{"compound": "Na₃InCl₆", "space_group": "P3̄1c", "system": "(0001) face, top layer Na, then 3 Cl, from the bulk band edges", "method": "r²SCAN+rVV10", "ionization potential [eV]": 9.22}
{"compound": "Ba₄In₂O₇", "space_group": "Cmcm", "system": "(021) face, top layer a half-occupied layer of In, then Ba, from the bulk band edges", "method": "r²SCAN+rVV10", "ionization potential [eV]": 3.35}
{"compound": "cubic perovskite strontium zirconate", "system": "(100) face, top layer SrO, then ZrO₂, from the bulk band edges", "method": "DFT-HSE06", "ionization potential [eV]": 5.45}
{"compound": "La₄Zr₃O₁₂", "space_group": "P1̄", "system": "(010) face, top layer O, then ZrO, from the bulk band edges", "method": "DFT-r2SCAN", "ionization potential [eV]": 6.33}
{"compound": "AgNO3", "space_group": "R3c", "system": "(11-20) surface, ending in O over O and O, from the bulk band edges", "method": "DFT-r2SCAN", "ionization potential [eV]": 6.91}
{"compound": "rutile manganese(II) fluoride", "system": "(101) face, top layer F, then Mn, from the bulk band edges", "method": "DFT-HSE06", "ionization potential [eV]": 7.14}
{"compound": "BaSn(AsO₄)₂", "space_group": "C2/m", "system": "(112̄) face, top layer O, then O and O, from the bulk band edges", "method": "DFT-r2SCAN", "ionization potential [eV]": 8.08}
{"compound": "PdP₂ (palladium diphosphide)", "space_group": "C2/c", "system": "(110) face, top layer a half-occupied layer of P, then P and Pd, from the bulk band edges", "method": "DFT-HSE06", "ionization potential [eV]": 5.99}
{"compound": "rock-salt cesium fluoride", "space_group": "Fm3̄m", "system": "(210) face, top layer CsF, then CsF, from the bulk band edges", "method": "DFT-r2SCAN", "ionization potential [eV]": 5.77}
{"compound": "ScMoO₄", "space_group": "Pbcn", "system": "(010) face, top layer 2 O, then Mo, from the bulk band edges", "method": "DFT-HSE06", "ionization potential [eV]": 5.37}
{"compound": "HgCd₂Te₂Se", "space_group": "Cmc2₁", "system": "(100) face, top layer Cd, then Te, from the bulk band edges", "method": "r²SCAN+rVV10", "ionization potential [eV]": 5.42}
{"compound": "AgCoS₂", "space_group": "R3̄m", "system": "(011̄2) face, top layer S, then AgCo, from the bulk band edges", "method": "DFT-r2SCAN", "ionization potential [eV]": 5.59}
{"compound": "Ba₃MoO₆", "space_group": "C2/m", "system": "(100) face, top layer O, then Ba, from the bulk band edges", "method": "DFT-HSE06", "ionization potential [eV]": 4.59}
{"compound": "Ba₃(BO₃)₂ (barium orthoborate)", "space_group": "R3̄c", "system": "(011̄2) face, top layer O, then Ba, from the bulk band edges", "method": "DFT-HSE06", "ionization potential [eV]": 5.57}
{"compound": "CaY2O4", "space_group": "Fd-3m", "system": "(311) surface, ending in half a plane of Y over 3 O, from the bulk band edges", "method": "DFT-r2SCAN", "ionization potential [eV]": 5.12}
{"compound": "Bi₂Te₃ (bismuth telluride)", "space_group": "C2/m", "system": "(001) face, top layer 2 Te, then Bi, from the bulk band edges", "method": "r²SCAN+rVV10", "ionization potential [eV]": 5.17, "observed": "Bi2Te3 (R-3m): ionisation energy = 5.3 eV (photoemission threshold)"}